DFT results

* monoclinic Ag2In2SeS3 in C2, monoclinic: r2SCAN+D4 (remark: doubtful: it includes the strain energy of another functional's geometry) mixing enthalpy with respect to I-42d AgInSe2 and I-42d AgInS2 1.486 meV/atom